Formula & Space group & Case & Theory & Remark & Result \\
\hline
Sr₂CuAl & #160 & fixed Sr₂PtAl cell & r2SCAN & - & average nearest-neighbor distance 2.906 Å; average distance from the Cu site to its 3 nearest neighbors 2.503 Å \\
YGdAl4 & F-43m & - & PET-OMat-S (machine-learned potential) & without LO-TO splitting & ω_max(Γ) 380 cm⁻¹ \\
HfIn₅ & #65 & - & HSE06 & without LO-TO splitting & ω_max(Γ) 150 cm⁻¹ \\
BaSrV₂O₇ & #5 & - & r2SCAN & doubtful & electron effective mass 3.04 m0 \\
In₃GaP₃Sb & #25 & - & r2SCAN & without LO-TO splitting & ω_max(Γ) 334 cm⁻¹ \\
KTlS & P3m1 & - & PBEsol & - & compression modulus 19 GPa \\
Sr₂HgO₂Cl₂ & #12 & ε_biax = +1% in the (001) plane, all other strains zero & B3PW91 & - & computed energy gap 5.25 eV \\
Ba₄MgSe₅ & #166 & - & HSE06 & - & formation energy per atom -2.04 eV per atom \\
Cu₂CdSnSe₂S₂ & #42 & - & r2SCAN & - & maximum zone-centre vibrational frequency of the computational cell 314.3 cm⁻¹; energy relative to the composition-weighted average of Cu₂CdSnSe₄ and Cu₂CdSnS₄ in their I4̄2m forms 5.409 meV atom⁻¹ \\
KHBrI & #6 & - & r2SCAN & without LO-TO splitting & ω_max(Γ) 1687 cm⁻¹ \\
Te₂P₂Se & #12 & - & rVV10 & - & maximum zone-centre vibrational frequency of the computational cell 299.8 cm⁻¹ \\
In₃GaSbPAs₂ & #8 & - & SevenNet-l3i5 (machine-learned potential) & - & compression modulus 47 GPa \\